Computed values

compound & symmetry & case & theory & remark & result \\
\hline
Ge3Si3N8 & #174 & uniaxially strained by -1% along [0001] & GGA-PBEsol & - & lowest optical phonon at the zone centre (negative if imaginary) 136.2 cm⁻¹; mean electronic relative permittivity 4.710 \\
CoPdNi & #156 & - & EAM (force field) & - & shear modulus (Hill average) 55.83 GPa; Young's modulus (Hill average) 150.1 GPa; elastic constant C11 254.7 GPa; elastic constant C12 122.7 GPa; elastic constant C13 104.6 GPa; elastic constant C33 268.8 GPa \\
Pb2SiO4 & #139 & - & GGA-PBE & without LO-TO splitting & highest zone-center phonon 650 cm⁻¹ \\
TiSn3S4Se4 & #8 & uniaxially strained by +3% along [100] & r2SCAN meta-GGA & - & energy relative to the unstrained cell 4.472 meV/atom; uniaxial stress, positive in tension 1.971 GPa \\